First-principles data

Q: What does r2SCAN+rVV10 give for K2CuBi in Cmcm?
A: The enthalpy of formation is -0.29 eV atom⁻¹.

Task: estimate the r2SCAN result for Ca3PdO4 in C2/m.
Answer: enthalpy of formation -2.50 eV atom⁻¹

Task: estimate the r2SCAN+rVV10 result for hexagonal GaScZn in P63mc.
Answer: enthalpy of formation -0.62 eV atom⁻¹

Task: estimate the r2SCAN result for MgZrGa2 in P4/mmm.
Answer: enthalpy of formation -0.46 eV atom⁻¹

Task: estimate the PBEsol result for PtZnGe in Pnma.
Answer: enthalpy of formation -0.39 eV atom⁻¹

Q: What does r2SCAN+rVV10 give for tetragonal In4Sb5Zn in I-4?
A: The enthalpy of formation is -0.14 eV atom⁻¹.

Task: estimate the r2SCAN+rVV10 result for triclinic H2K2PbS3 in P1.
Answer: enthalpy of formation -0.82 eV atom⁻¹

Q: What does r2SCAN give for orthorhombic BiHHfNb2 in Ama2?
A: The enthalpy of formation is -0.14 eV atom⁻¹.

Measurements on CaCl2 (Pnnm) find a formation enthalpy of -795 kJ/mol (standard enthalpy, from Born-Haber cycle data).
Task: estimate the HSE06 result for tetragonal CaCl2 in I-42d.
Answer: enthalpy of formation -2.38 eV atom⁻¹

Q: What does BEEF-vdW give for YbCd2Sn in P4/mmm?
A: The enthalpy of formation is -0.32 eV atom⁻¹.

Q: What does r2SCAN give for BaMgGa in Pnma?
A: The enthalpy of formation is -0.33 eV atom⁻¹.

Task: estimate the r2SCAN+rVV10 result for RbAlAs2 in Fmmm.
Answer: enthalpy of formation -0.39 eV atom⁻¹